Calculated properties

Task: estimate the r2SCAN meta-GGA result for Ba2NdBiO6 (001) in C2/m (terminated by half a plane of Bi over 2 O) (remark: 4f levels left out).
Answer: energy of occupied surface states above the valence band maximum 0.72 eV and isotropic surface stress f (tensile positive) 0.5 N/m